DFT results

At the PBEsol on r2SCAN geometries level, Pt in solid solution in TaC (Fm-3m) (chemical potentials bounded by the elemental phases or spontaneous vacancy formation, competing compounds not considered) (remark: not checked against measurements) shows an equilibrium activation energy of diffusion as an interstitial, from its most stable site (Ta-rich) of 7.92 eV and an equilibrium activation energy of diffusion as an interstitial, from its most stable site (C-rich) of 7.63 eV. According to PBEsol on r2SCAN geometries, Cu in solid solution in Ta2N (P-31m) (chemical potentials bounded by the elemental phases or spontaneous vacancy formation, competing compounds not considered) (remark: not checked against measurements) has an equilibrium activation energy of diffusion as an interstitial, from its most stable site (Ta-rich) of 3.58 eV and an equilibrium activation energy of diffusion as an interstitial, from its most stable site (N-rich) of 5.17 eV. According to optB86b-vdW on r2SCAN geometries, W in solid solution in Mo2N (I41/amd) (chemical potentials bounded by the elemental phases or spontaneous vacancy formation, competing compounds not considered) (remark: not checked against measurements; the host's order may not be its lowest; the perfect host can distort, which makes this less sure; a lower, rearranged form of the interstitial may be missing; this route is in doubt) has an equilibrium activation energy of diffusion as an interstitial, from its most stable site (Mo-rich) of 7.90 eV and an equilibrium activation energy of diffusion as an interstitial, from its most stable site (N-rich) of 8.15 eV. According to RPBE on r2SCAN geometries, W in solid solution in NbN (P-6m2) (chemical potentials bounded by the elemental phases or spontaneous vacancy formation, competing compounds not considered) (remark: not checked against measurements; this route is in doubt) has an equilibrium activation energy of diffusion as an interstitial, from its most stable site (Nb-rich) of 12.51 eV and an equilibrium activation energy of diffusion as an interstitial, from its most stable site (N-rich) of 14.42 eV. According to optB86b-vdW on r2SCAN geometries, Ag in solid solution in Ta2C (P-3m1) (chemical potentials bounded by the elemental phases or spontaneous vacancy formation, competing compounds not considered) (remark: not checked against measurements; a lower, disordered structure isn't counted; this route is in doubt) has an equilibrium activation energy of diffusion as an interstitial, from its most stable site (Ta-rich) of 6.95 eV and an equilibrium activation energy of diffusion as an interstitial, from its most stable site (C-rich) of 7.95 eV. At the PBEsol on r2SCAN geometries level, Ni in solid solution in HfN (Fm-3m) (chemical potentials bounded by the elemental phases or spontaneous vacancy formation, competing compounds not considered) (remark: not checked against measurements) shows an equilibrium activation energy of diffusion as an interstitial, from its most stable site (Hf-rich) of 5.39 eV and an equilibrium activation energy of diffusion as an interstitial, from its most stable site (N-rich) of 5.84 eV. At the RPBE on r2SCAN geometries level, Ta in solid solution in Ti2N (P42/mnm) (chemical potentials bounded by the elemental phases or spontaneous vacancy formation, competing compounds not considered) (remark: not checked against measurements) shows an equilibrium activation energy of diffusion as an interstitial, from its most stable site (Ti-rich) of 6.41 eV and an equilibrium activation energy of diffusion as an interstitial, from its most stable site (N-rich) of 8.19 eV. At the optB86b-vdW on r2SCAN geometries level, Sn in solid solution in NiSi (Pnma) (chemical potentials bounded by the elemental phases or spontaneous vacancy formation, competing compounds not considered) (remark: not checked against measurements) shows an equilibrium activation energy of diffusion as an interstitial, from its most stable site (Ni-rich) of 5.59 eV and an equilibrium activation energy of diffusion as an interstitial, from its most stable site (Si-rich) of 4.61 eV. At the RPBE on r2SCAN geometries level, Co in solid solution in MoP (P-6m2) (chemical potentials bounded by the elemental phases or spontaneous vacancy formation, competing compounds not considered) (remark: not checked against measurements) shows an equilibrium activation energy of diffusion as an interstitial, from its most stable site (Mo-rich) of 2.73 eV and an equilibrium activation energy of diffusion as an interstitial, from its most stable site (P-rich) of 3.98 eV. According to optB86b-vdW on r2SCAN geometries, Fe in solid solution in TiN (Fm-3m) (chemical potentials bounded by the elemental phases or spontaneous vacancy formation, competing compounds not considered) (remark: not checked against measurements) has an equilibrium activation energy of diffusion as an interstitial, from its most stable site (Ti-rich) of 4.05 eV and an equilibrium activation energy of diffusion as an interstitial, from its most stable site (N-rich) of 6.57 eV. According to RPBE on r2SCAN geometries, dissolved Co in Ti5Si3 (P63/mcm) (rich limits set by the pure elements or spontaneous vacancies, ignoring other compounds) (remark: not checked against measurements) has an equilibrium activation energy of diffusion as an interstitial, from its most stable site (Ti-rich) of 1.11 eV and an equilibrium activation energy of diffusion as an interstitial, from its most stable site (Si-rich) of 1.33 eV. According to DFT-r2SCAN, Ru in solid solution in ZrN (Fm-3m) (chemical potentials bounded by the elemental phases or spontaneous vacancy formation, competing compounds not considered) (remark: not checked against measurements) has an equilibrium activation energy of diffusion as an interstitial, from its most stable site (Zr-rich) of 5.07 eV and an equilibrium activation energy of diffusion as an interstitial, from its most stable site (N-rich) of 6.48 eV. According to RPBE on r2SCAN geometries, dissolved Co in MoN (Pnma) (rich limits set by the pure elements or spontaneous vacancies, ignoring other compounds) (remark: not checked against measurements; the perfect host can distort, which makes this less sure; this route is in doubt) has an equilibrium activation energy of diffusion as an interstitial, from its most stable site (Mo-rich) of 5.19 eV and an equilibrium activation energy of diffusion as an interstitial, from its most stable site (N-rich) of 5.63 eV. At the DFT-r2SCAN level, Ru in solid solution in ZrB2 (P6/mmm) (chemical potentials bounded by the elemental phases or spontaneous vacancy formation, competing compounds not considered) (remark: not checked against measurements; may not be converged with the cell's size; this route is in doubt) shows an equilibrium activation energy of diffusion as an interstitial, from its most stable site (Zr-rich) of 7.04 eV and an equilibrium activation energy of diffusion as an interstitial, from its most stable site (B-rich) of 9.69 eV. According to PBEsol on r2SCAN geometries, dissolved Mo in W2C (P-31m) (rich limits set by the pure elements or spontaneous vacancies, ignoring other compounds) (remark: not checked against measurements) has an equilibrium activation energy of diffusion as an interstitial, from its most stable site (W-rich) of 7.00 eV and an equilibrium activation energy of diffusion as an interstitial, from its most stable site (C-rich) of 7.11 eV. According to optB86b-vdW on r2SCAN geometries, Mo in solid solution in CoSi2 (Fm-3m) (chemical potentials bounded by the elemental phases or spontaneous vacancy formation, competing compounds not considered) (remark: not checked against measurements) has an equilibrium activation energy of diffusion as an interstitial, from its most stable site (Co-rich) of 3.10 eV and an equilibrium activation energy of diffusion as an interstitial, from its most stable site (Si-rich) of 2.78 eV. According to optB86b-vdW on r2SCAN geometries, dissolved Mo in WN (Pm-3m) (rich limits set by the pure elements or spontaneous vacancies, ignoring other compounds) (remark: not checked against measurements; this route is in doubt) has an equilibrium activation energy of diffusion as an interstitial, from its most stable site (W-rich) of 5.58 eV and an equilibrium activation energy of diffusion as an interstitial, from its most stable site (N-rich) of 6.66 eV. According to DFT-r2SCAN, Cu in solid solution in VN (P-6m2) (chemical potentials bounded by the elemental phases or spontaneous vacancy formation, competing compounds not considered) (remark: not checked against measurements) has an equilibrium activation energy of diffusion as an interstitial, from its most stable site (V-rich) of 6.84 eV and an equilibrium activation energy of diffusion as an interstitial, from its most stable site (N-rich) of 9.55 eV.